When Mg2Te3Zn (Cc) is calculated with r2SCAN+rVV10, the net spin moment is 0.00 μB per atom.

When NbO4Ru (Cmmm) is calculated with r2SCAN meta-GGA (remark: the magnetic order is undecided), the net spin moment is 0.19 μB per atom.

When CaCu2Si (P63/mmc) is calculated with r2SCAN meta-GGA, the net spin moment is 0.00 μB per atom.

When CuGa4Zn (I4/mcm) is calculated with r2SCAN meta-GGA, the net spin moment is 0.00 μB per atom.

When La5Pt2O12 (C2/m) is calculated with r2SCAN meta-GGA (remark: the magnetic order is undecided), the net spin moment is 0.05 μB per atom.

We ran r2SCAN meta-GGA on Mg2Au6Ga (P42/mnm) and found that its net spin moment is 0.00 μB per atom.

We ran r2SCAN+rVV10 on Zr5Ge3 (P63/mcm) and found that its net spin moment is 0.00 μB per atom.

When Mg4Pr3Tl4 (Immm) is calculated with r2SCAN meta-GGA (remark: 4f moments left out), the net spin moment is 0.00 μB per atom.

When Y3Ge5 (P-62c) is calculated with r2SCAN meta-GGA, the net spin moment is 0.00 μB per atom.

We ran HSE06 hybrid DFT on ordered Mg0.2Zn0.8Se (P3m1) and found that its net spin moment is 0.00 μB per atom.

We ran r2SCAN meta-GGA on K6O23Si10 (Amm2) and found that its net spin moment is 0.00 μB per atom.

When Be3Te4Zn (P-43m) is calculated with r2SCAN meta-GGA, the net spin moment is 0.00 μB per atom.

When BaSSe2 (P21) is calculated with r2SCAN+rVV10, the net spin moment is 0.00 μB per atom.

We ran r2SCAN meta-GGA on PdTl2 (I4/mcm) and found that its net spin moment is 0.00 μB per atom.

When O5Pb2Te (C2/c) is calculated with HSE06 hybrid DFT, the net spin moment is 0.00 μB per atom.

When MgCdTeS (P3m1) is calculated with r2SCAN+rVV10, the net spin moment is 0.00 μB per atom.

We ran vdW-DF-cx on HfSiTe (P4/nmm) and found that its net spin moment is 0.00 μB per atom.

When NaNb3O8 (P21/c) is calculated with HSE06 hybrid DFT, the net spin moment is 0.00 μB per atom.

When Cu5Ge3La2 (Ibam) is calculated with r2SCAN meta-GGA, the net spin moment is 0.00 μB per atom.

When As4Fe (C2/m) is calculated with r2SCAN meta-GGA, the net spin moment is 0.00 μB per atom.

When elpasolite F6K2NaSc is calculated with r2SCAN meta-GGA, the net spin moment is 0.00 μB per atom.

When CuSeY2 (Cmcm) is calculated with r2SCAN+rVV10, the net spin moment is 0.00 μB per atom.

When O9V2Zn4 (P21) is calculated with r2SCAN meta-GGA, the net spin moment is 0.00 μB per atom.

When Li2Mn3O28P9 (P-1) is calculated with r2SCAN+U, the net spin moment is 0.00 μB per atom.

We ran HSE06 hybrid DFT on AgTaWO6 (Pna21) and found that its net spin moment is 0.00 μB per atom.

When Ho2Se2Te (Immm) is calculated with HSE06 hybrid DFT (remark: 4f moments left out), the net spin moment is 0.00 μB per atom.

When NTiV (P31m) is calculated with r2SCAN meta-GGA, the net spin moment is 0.00 μB per atom.

When CaCu8Ni4 (I4/mmm) is calculated with r2SCAN meta-GGA, the net spin moment is 0.00 μB per atom.

We ran HSE06 hybrid DFT on BaSrZnWO6 (F-43m) and found that its net spin moment is 0.00 μB per atom.

When AgSnTe2 (P4/mmm) is calculated with r2SCAN meta-GGA, the net spin moment is 0.00 μB per atom.

When BaF7MgSc (P21/c) is calculated with r2SCAN+U, the net spin moment is 0.00 μB per atom.

When Ag2GeRaS4 (I222) is calculated with r2SCAN+rVV10, the net spin moment is 0.00 μB per atom.